Calculated properties

Compound	Symmetry	Case	Theory	Remark	Excess volume per unit fault area, ΔV/A [Å]
Be	P6<sub>3</sub>/mmc	(0001) I3 (T2) stacking fault	r²SCAN	rough	0.05